DFT results

Crystal	Case	Functional	Remark	ΔE_seg (bulk Cu substitutional reference, negative = exothermic segregation) [eV]
Ag impurity in the Σ17 (410)/[001] symmetrical tilt grain boundary of fcc Cu	on a Cu site at a distance of 2.2 Å from the grain boundary plane, 1 solute atom per 0.79 nm² of boundary	r2SCAN meta-GGA	this method missed its lab check	-0.19